When single Hf atom on defective monolayer h-BN (free-standing, single B vacancy) (landing site, 71 atoms in the sheet supercell) is calculated with r2SCAN+rVV10, the highest occupied eigenvalue aligned to the electrostatic vacuum potential on the atom's side is -3.48 eV and the lowest unoccupied level relative to vacuum on the atom side is -1.85 eV.

We ran optB88-vdW//r2SCAN+rVV10 on MoO2Cl2 adsorbed on a full inhibitor layer of aniline (bound by aniline → aniline*; 1.8 per nm²) on clean (111) facet of Pt (1.67 nm² supercell) (remark: not checked against measurements) and found that its molecular adsorption energy, E(surface + molecule) − E(surface) − E(molecule) is -1.27 eV.

We ran PBE0-D3(BJ)/SMD//B3LYP-D4 with 12 explicit outer waters on the aqueous half-reaction [Fe(NH3)4(H2O)2]³⁺ + e⁻ ⇌ [Fe(NH3)4(H2O)2]²⁺ (remark: the method's mean absolute error on like measurements is 0.19 V; a species may have a lower form) and found that its standard electrode potential relative to the standard hydrogen electrode (SHE) is 0.89 V.

We ran ωB97M-V//ωB97X-D3(BJ) on the gas-phase dissociative electron attachment e⁻ + POF2 → POF⁻ + F (remark: not checked against measurements) and found that its 0 K thermochemical threshold energy is 2.42 eV.

When a free-standing (0001) film of 6 cation layers cut from wurtzite (P63mc) ZnO (2×2 cell, with 2 × (Cl⁻ added on the positive face and H⁺ added on the negative face) per 36 Å² cell) is calculated with r2SCAN+rVV10 (remark: the same calculation in HSE06 missed its lab check; sensitive to the arrangement of H; the k-mesh can miss a band edge), the ionization energy from the bulk VBM at the positive polar surface is 7.28 eV and the ionization energy from the bulk VBM at the negative polar surface is 4.85 eV.

We ran r2SCAN+rVV10 on a C atom (bonded to 3 H and N; one of 2 alike) of intact adsorbed 1,3-dimethylimidazol-2-ylidene on CH₃-functionalized a-SiO₂ with 4.1 Si-CH₃ sites per nm² (at a coverage of 0.69/nm²) (remark: one small patch, and a learned potential made the glass) and found that its minimum bond distance r_min(C–H) is 1.08 Å, its max. C-H bond distance is 1.09 Å, its interatomic distance between bonded C and N atoms is 1.45 Å and its height z (z = 0 at the top heavy atom of the adsorbate-free surface) is -1.4 Å.

When an O vacancy near the interface of Al2O3 on cation-terminated In0.5Ga0.5As(001) (3.3 Å into the amorphous Al2O3 from interface 2, the lower cation-terminated (001) face of In0.5Ga0.5As against Al2O3, at a site bonded to 3 Al, Fermi level at the VBM of In0.5Ga0.5As, against O2 molecules) is calculated with HSE06 (remark: one site in one model; not checked against measurements), the formation energy for a defect charge of +1 is 6.18 eV and the formation energy for a defect charge of 0 is 6.55 eV.

When the gas-phase dissociative electron attachment e⁻ + GeCl2(NHMe2) → GeCl(NHMe2) + Cl⁻ is calculated with ωB97M-V//ωB97X-D3(BJ) (remark: not checked against measurements), the 0 K thermochemical threshold energy is 0.62 eV.

When the gas-phase dissociative electron attachment e⁻ + Nb(NtBu)(OH)3 → Nb(NtBu)(OH)2⁻ + OH is calculated with PBE0-D3(BJ)//ωB97X-D3(BJ) (remark: not checked against measurements), the 0 K thermochemical threshold energy is 4.33 eV.

We ran PBEsol ΔSCF on r2SCAN+rVV10 geometries on an O atom (bonded to C and Hf) of intact adsorbed Hf(OMe)4 on hydroxylated α-Al₂O₃(0001) slab carrying 15.3 bridging OH groups per square nanometer of surface (at a coverage of 0.73/nm²) (remark: its lab check passed, but had no case like this) and found that its O 1s XPS peak position on a binding-energy scale zeroed at the adsorbate-free surface's vacuum level and calibrated with one measured line is 534.68 eV and its O 1s CLS relative to the substrate component is 0.34 eV.

We ran LAK on r2SCAN geometries on an O atom (neighbours Ga at 1.84 Å (which has 4 O), In at 2.12 Å (5 O), In at 2.16 Å (5 O); 3.27 Å from the defect) at an O vacancy holding one H (charge -1; as H on metal; the missing O was bonded to 3 In and 1 Ga; nearest metals Ga at 1.5 Å, Zn at 1.9 Å, Ga at 2.2 Å, Zn at 3.2 Å and Ga at 3.3 Å) in amorphous-phase InGaZnO₄ (remark: such values missed their lab check; a learned potential made the glass; metals trap two of the electrons, and in HSE06 such forms are almost never as stable as charge +1) and found that its C_Q(¹⁷O) is 4.73 MHz and its quadrupolar asymmetry is 0.34.

When the gas-phase dissociation CrO2HEt → CrO2H + C2H5 is calculated with PBE0-D3(BJ)//ωB97X-D3(BJ) (remark: not checked against measurements; the double hybrid and the other functionals disagree), the bond strength (BDE, 0 K) is 2.26 eV.

When RuCp2 adsorbed on aminated monoclinic HfO2(001), with 3.8 bridging NH2 and 3.8 bridging OH per nm² (coverage 0.95 × 10¹⁴ cm⁻², molecular state) is calculated with r2SCAN+rVV10 (remark: not checked against measurements; the surface is metastable, as it has a lower form), the adsorption energy (negative if bound) is -0.70 eV.

When the gas-phase reaction Cu(hfac)(vtms) + NH3 → Cu(NH2)(vtms) + Hhfac (hfac: hexafluoroacetylacetonato, vtms: vinyltrimethylsilane) is calculated with ωB97M-V//PBE0-D3(BJ) (remark: not checked against measurements), the enthalpy of reaction at 298 K is 151.3 kJ mol⁻¹, the ΔGr at 298 K and 1 bar is 136 kJ mol⁻¹, the ΔGr at 500 K and 1 bar is 124 kJ mol⁻¹ and the ΔGr at 700 K and 1 bar is 110 kJ mol⁻¹.

We ran r2SCAN on HSE06 geometries on Zn replacing In in cubic In₂O₃ (charge 0, spin 1/2, on the In site with 6 O at a mean 2.19 Å, about C2 symmetry, nucleus: In with 6 O at 2.12 to 2.24 Å, 2.24 Å from the atom with the most spin, mean of 2 alike) (remark: a lower, rearranged state exists) and found that its e²Qq/h of ¹¹⁵In is 139 MHz and its atomic spin population (Voronoi partitioning) is -0.003 electrons.

When a pair of neutral Ti and Rb atoms in vacuum (lowest state found, positive when the dipole vector (− to +) points toward Rb) is calculated with scalar-relativistic r2SCAN, the net electric dipole at a pair distance of 0.6 Å is 2.71 D, the net electric dipole at a pair distance of 0.7 Å is 2.16 D, the net electric dipole at a pair distance of 0.8 Å is 1.63 D, the net electric dipole at a pair distance of 0.9 Å is 0.87 D, the net electric dipole at a pair distance of 1 Å is 0.43 D and the net electric dipole at a pair distance of 1.1 Å is -0.04 D.

When a Ga atom (neighbours O at 1.83, 1.84 and 1.86 Å; nearest metal Ga at 3.09 Å; 1.74 Å from the defect) at an O vacancy (charge +1; the missing O was bonded to 1 In and 2 Ga; nearest metals Ga at 1.7 Å, In at 1.9 Å, Ga at 2.5 Å, Ga at 3.3 Å and In at 3.4 Å) in amorphous indium-gallium oxide (1:1 In:Ga) is calculated with LAK on r2SCAN geometries (remark: a learned potential made the glass; this form is never the stable one in HSE06), the site-projected s spin magnetisation (PAW sphere) is 0.042 electrons, the np↑ − np↓ within the atomic PAW sphere is 0.072 electrons and the d-orbital spin population in the atom's PAW sphere is 0.012 electrons.

When monoclinic (P21/c) HfO2 with Ce on 12.5% of the cation sites, with the dopants filling adjacent cation planes in turn, normal to the polar phase's c axis (stress-free, Hf28Ce4O64 cell) is calculated with r2SCAN+rVV10, the crystal density is 9.684 g/cm3 and the effective polar optical phonon frequency is 330 cm^-1.

When Cl interstitial migration in NiSi (space group Pnma) (at rest Cl takes a site of Si and pushes that atom out, in the slowest direction, along [100]) is calculated with r2SCAN + harmonic transition-state theory (remark: not checked against measurements; the small cell strains the interstitial, raising its energy; the small cell strains the saddle, raising its energy; one saddle of the network is mostly a move of host atoms, with an assumed prefactor; an unconverged hop may be higher; a lower path may have been missed; most of the impurity would be trapped at vacancies, so a measured diffusivity would be lower; reaching this path from the most stable site may cost more), the log10 diffusivity (m²/s, T = 100 °C) is -29.3, the log10 diffusivity (m²/s, T = 400 °C) is -19.3, the log10 diffusivity (m²/s, T = 800 °C) is -14.7, the activation energy for diffusion from the Arrhenius slope at 400 °C is 1.65 eV and the log10 of the diffusion pre-exponential factor D0 (m²/s) at 400 °C is -7.0.

We ran r2SCAN+rVV10 on Zr(NEtMe)4 adsorbed on hydroxylated anatase TiO2(001), with 4.7 terminal OH per nm² (coverage 0.39 per nm², intact) (remark: the gap nearly closes, so it's sensitive to the cell and method; the real surface's reconstruction is left out; at best metastable, as a reacted form is lower in r2SCAN+rVV10) and found that its closest bonding distance of adsorbate Zr to surface O is 2.52 Å, its closest bonding distance of adsorbate N to surface Ti is 2.15 Å, its largest change in zirconium-nitrogen bond length on adsorption is 0.234 Å, its largest change in carbon-nitrogen bond length on adsorption is 0.035 Å and its largest change in carbon-hydrogen bond length on adsorption is -0.015 Å.

We ran a collision-limit estimate on ωB97M(2)//PBE0-D3(BJ) on the gas-phase reaction SiBr(OMe)3 → SiBr(OMe)2 + OMe (remark: not checked against measurements) and found that its log10 of an upper bound on the high-pressure rate constant in s⁻¹ at 200 °C is -36.3, its log10 of an upper bound on the high-pressure rate constant in s⁻¹ at 300 °C is -26.5 and its log10 of an upper bound on the high-pressure rate constant in s⁻¹ at 400 °C is -19.7.

When the gas-phase dissociative ionization e⁻ + Zr(MeCp)Me → Zr(MeCp)⁺ + CH3 + 2 e⁻ is calculated with B2GP-PLYP-D3(BJ)//ωB97X-D3(BJ) (remark: not checked against measurements), the 0 K thermochemical threshold energy is 8.40 eV.

When S substituting for Al at the coincidence interface of Al-terminated θ-CuAl2(001) with O-terminated α-quartz SiO2(0001) (solute substitution for Al at a distance of 1.0 Å from the interface plane, one solute per 1.08 nm², 3:5 surface-cell coincidence, 15° rotation, strain on SiO₂ 3.5% and -0.4%) is calculated with r2SCAN (remark: not checked against measurements; an idealized interface, with no sites tried inside the SiO2; the partner has distorted; the solute relaxes over 1 Å off that site), the E_seg vs. substitutional solute in bulk CuAl₂ (E_seg < 0: segregation favored) is -1.07 eV.

When a pair of neutral Na and Bi atoms in vacuum (lowest-energy electronic solution found, vs. two non-interacting atoms) is calculated with scalar-relativistic PBE0 (remark: not checked against measurements; lacks spin-orbit coupling, which matters here), the V(r = 0.9 Å) is 190.9 eV, the V(r = 1 Å) is 122.2 eV, the V(r = 1.1 Å) is 79.01 eV, the V(r = 1.2 Å) is 52.00 eV, the V(r = 1.3 Å) is 34.94 eV and the V(r = 1.4 Å) is 23.96 eV.

When the Langmuir–Hinshelwood step SiCl* + H* → HCl* + Si* on Si-terminated tetragonal MoSi₂(112) is calculated with r2SCAN+rVV10//rev-vdW-DF2 (remark: the same calculation in rev-vdW-DF2 missed its lab check; the surface itself rearranges), the transition-state energy relative to the separately adsorbed reactants is 1.80 eV.

When PF3 adsorbed on Rh(111) precovered with 5.1 P per nm² (1.57 nm² cell) is calculated with r2SCAN+rVV10//rev-vdW-DF2 (remark: the same calculation in rev-vdW-DF2 missed its lab check on clean surfaces; the surface itself rearranges; the slab's lower magnetic state isn't used), the adsorption energy E_ads (negative = bound) is -1.86 eV.

We ran PBEsol on r2SCAN+rVV10 geometries on Al in place of Zn at the 180° domain wall on (10-10) in wurtzite ZnO (the zigzag inversion boundary IDB*, charge +1, one defect per 101 Å² of wall, wall moving held flat) (remark: not checked against measurements; uncorrected for its images' field, which can attract the wall) and found that its activation energy of the single wall step that crosses the defect, taken in the easier direction is 1.334 eV, its energy barrier for the domain wall to step through the defect in the harder direction is 1.477 eV, its largest overall uphill energy for the domain wall to get past the defect, easier of the two directions is 1.575 eV and its largest overall uphill energy for the domain wall to get past the defect, harder of the two directions is 1.575 eV.

We ran HSE06 ΔSCF on r2SCAN geometries on a H interstitial complexed with Ti replacing Al in 2H-AlN (charge 0, atom: N with 3 Al at 1.88 to 1.91 Å and 1 Ti at 1.98 Å, 2.0 Å from the defect) (remark: such values missed their lab check) and found that its N 1s core-level shift (CLS) referenced to the ideal bulk crystal is 0.08 eV.

We ran B2GP-PLYP-D3(BJ)//ωB97X-D3(BJ) on dissociative ionization of gas-phase SbOBr₃ by electron impact to give SbBr₃⁺ + O + 2e⁻ (remark: not checked against measurements) and found that its 0 K thermochemical threshold energy is 12.05 eV.

We ran scalar-relativistic PBE0 on an isolated pair of neutral Ti and Y atoms (lowest electronic state found, head-on collision, by centre-of-mass energy) (remark: not checked against measurements) and found that its r_min at 1 eV is 1.852 Å, its r_min at 3 eV is 1.728 Å, its r_min at 10 eV is 1.534 Å, its r_min at 30 eV is 1.313 Å, its r_min at 100 eV is 1.046 Å and its r_min at 300 eV is 0.810 Å.

We ran DD-PBE0 on interstitial F in amorphous In-Ga-Zn oxide (In:Ga:Zn = 5:1:6) (at a site where it rests at charge -1 as a fluoride ion, with F bonded to Ga at 2.02 Å, In at 2.32 Å, Zn at 2.46 Å, Fermi level at the conduction band minimum, against ½F2) (remark: a learned potential made the glass; not checked against measurements; one site in one model; includes a lasting rearrangement of the glass) and found that its energy of formation for charge state -1 is -3.45 eV.

We ran r2SCAN+rVV10 on a slab model of the monoclinic Hf₀.₅Zr₀.₅O₂ (111) surface (P21/c, free-standing, 5 cation layers) (bare, with alternating planes of hafnium and zirconium) (remark: not checked against measurements; the k-mesh can miss a band edge) and found that its electron affinity from the bulk CBM, averaged over both surfaces is 3.00 eV.